Computed values

Sr-site-substituted SrTiO3 in the perovskite structure (4 Ca per 8 f.u.), one quasi-random cell, stress-free, space group Pmm2 by DD-PBE0 on r²SCAN+rVV10 geometries (remark: not checked against measurements) → theoretical E_gap 3.61 eV
wurtzite AlN with 8.33% B on the cation sublattice, (0001) film at +1% biaxial strain, one quasi-random Al44B4N48 cell by PBEsol (remark: the same calculation in HSE06 missed its lab check) → theoretical E_gap (counting any defect levels) 3.97 eV
the 180° domain wall on (10-10) in wurtzite AlN, the zigzag inversion boundary IDB*, at +3% biaxial strain across the polar axis by HSE06 on r²SCAN+rVV10 geometries (remark: not checked against measurements; small changes of the gap are unreliable) → theoretical E_gap (of a single domain, on the supercell's k-mesh) 4.99 eV, theoretical E_gap (with the walls, on the supercell's k-mesh) 4.89 eV, valence band edge relative to the single-domain value 0.07 eV, conduction-band edge shift relative to a single domain -0.03 eV
tetragonal (P42/nmc) phase of ZrO2 doped with Ba on 3.12% of cation sites, with 1.56% of the O sites vacant for charge compensation, clamped to the polar phase's (001) plane at +1% biaxial strain, in its own lowest orientation, one quasi-random Zr31BaO63 cell by LDA (remark: not checked against measurements; the tetragonal cell is distorted, and is tetragonal only on average) → theoretical E_gap (counting any defect levels) 3.92 eV
Mg/Zr co-doped rocksalt GaN with 8.33% Mg and 8.33% Zr on the cation sites, stress-free, one quasi-random Ga40Mg4Zr4N48 cell by HSE06 on r²SCAN+rVV10 geometries (remark: this method missed its lab check) → theoretical E_gap (counting any defect levels) 2.43 eV
sphalerite-structure GaN:B (20.8 at.% of cations), stress-free, one quasi-random Ga38B10N48 cell by r2SCAN (remark: the same calculation in HSE06 missed its lab check) → theoretical E_gap (counting any defect levels) 2.65 eV
polar orthorhombic (Pca21) HfO2 with Ca on 3.12% of the cation sites and compensating vacancies on 1.56% of the O sites, (001) film at +3% biaxial strain, one quasi-random Hf31CaO63 cell, uniform polarization reversal with oxygen crossing the cation planes, through Pbcm by HSE06 on r²SCAN+rVV10 geometries → theoretical E_gap (at the transition state) 4.48 eV
vacancy-compensated Er-doped Hf0.5Zr0.5O2 in the antipolar Pbca structure, 6.25% Er on cation sites, 1.56% V_O on O sites, stress-free, one quasi-random Hf15Zr15Er2O63 cell by PBEsol (remark: not checked against measurements; 4f levels left out) → theoretical E_gap (counting any defect levels) 3.51 eV
polar orthorhombic (Pca21) Hf0.5Zr0.5O2 with Gd on 6.25% of the cation sites and compensating vacancies on 1.56% of the O sites, (111) film at -2% biaxial strain, one quasi-random Hf15Zr15Gd2O63 cell by r2SCAN (remark: not checked against measurements; 4f levels left out) → theoretical E_gap (counting any defect levels) 3.82 eV
monoclinic (P21/c) HfO2 with Ba on 3.12% of the cation sites and compensating vacancies on 1.56% of the O sites, clamped to the polar phase's (001) plane at -1% biaxial strain, in its own lowest orientation, one quasi-random Hf31BaO63 cell by HSE06 on r²SCAN+rVV10 geometries (remark: not checked against measurements) → theoretical E_gap (counting any defect levels) 5.73 eV
monolayer NbOCl2 in the NbOI2 structure, at +2% biaxial strain, relaxed from a polar start by HSE06 on r²SCAN+rVV10 geometries (remark: not checked against measurements) → theoretical E_gap 1.97 eV
sphalerite-structure AlN:(Zn,Si) with 16.7 at.% Zn and 16.7 at.% Si relative to all cations, stress-free, one quasi-random Al32Zn8Si8N48 cell by r2SCAN (remark: the same calculation in HSE06 missed its lab check) → theoretical E_gap (counting any defect levels) 3.03 eV
Ruddlesden-Popper phase Sr4Ti3O10, (001) film at -2% biaxial strain, space group Cmce by DD-PBE0 on r²SCAN+rVV10 geometries (remark: not checked against measurements) → theoretical E_gap 3.65 eV
Al-doped, O-deficient Pca2_1 Hf0.5Zr0.5O2 with Al on 6.25% of cation sites and O vacancies on 1.56% (charge-compensating) plus 3.12% (uncompensated) of the O sites, stress-free, one quasi-random Hf15Zr15Al2O61 cell, uniform polarization reversal with oxygen crossing the cation planes, through Pbcm by HSE06 on r²SCAN+rVV10 geometries → theoretical E_gap (at the transition state) 1.72 eV
perovskite SrTiO3, (111) film at -2% biaxial strain, space group P-1 by DD-PBE0 on r²SCAN+rVV10 geometries (remark: not checked against measurements) → theoretical E_gap 3.39 eV
anatase TiO2 with 2 N for O and 1 O vacancy in 16 formula units, lowest arrangement found, stress-free, space group Pm by HSE06 on r²SCAN+rVV10 geometries (remark: not checked against measurements) → theoretical E_gap 3.18 eV
polar o-Hf0.5Zr0.5O2 with 3.12% of the cations replaced by Ca and 1.56% of the O sites left vacant as compensation, clamped to the polar phase's (111) plane at +3% biaxial strain, in its own lowest orientation, one quasi-random Zr16Hf15CaO63 cell by LDA (remark: not checked against measurements) → theoretical E_gap (counting any defect levels) 3.60 eV
wurtzite GaN with 25% La on the cation sublattice, stress-free, one quasi-random Ga36La12N48 cell, uniform polarization reversal through the layered hexagonal structure by HSE06 on r²SCAN+rVV10 geometries → theoretical E_gap (at the transition state) 1.88 eV
tetragonal (P42/nmc) Hf0.5Zr0.5O2 with Sc on 12.5% of the cation sites and compensating vacancies on 3.12% of the O sites, clamped to the polar phase's (111) plane at -2% biaxial strain, in its own lowest orientation, one quasi-random Hf14Zr14Sc4O62 cell by HSE06 on r²SCAN+rVV10 geometries (remark: not checked against measurements) → theoretical E_gap (counting any defect levels) 5.75 eV
wurtzite AlN with 50% Sc on the cation sublattice, (0001) film at -1% biaxial strain, one quasi-random Al24Sc24N48 cell by HSE06 on r²SCAN+rVV10 geometries (remark: this method missed its lab check) → theoretical E_gap (counting any defect levels) 4.07 eV
polar o-Hf0.5Zr0.5O2 with 9.38% of the cations replaced by Ca and 4.69% of the O sites left vacant as compensation, stress-free, one quasi-random Zr15Hf14Ca3O61 cell by HSE06 (remark: not checked against measurements; the polar phase is strongly distorted; a more distorted form of the stress-free polar phase is lower) → theoretical E_gap (counting any defect levels) 5.30 eV
monoclinic (P21/c) Hf0.5Zr0.5O2 with Si on 6.25% of the cation sites and uncompensated vacancies on 1.56% of the O sites, stress-free, one quasi-random Hf15Zr15Si2O63 cell by PBEsol (remark: not checked against measurements) → theoretical E_gap (counting any defect levels) 2.50 eV
anatase-phase TiO2 with 2 Al substituted for Ti and 1 O atom removed in a cell of 8 formula units, lowest arrangement found, (001) film at +2% biaxial strain, space group P-1 by DD-PBE0 on r²SCAN+rVV10 geometries (remark: not checked against measurements) → theoretical E_gap 4.55 eV
ZrF4 [P21/c] by r²SCAN+rVV10//rev-vdW-DF2 (remark: on a k-mesh that can miss the band edges) → theoretical E_gap 6.27 eV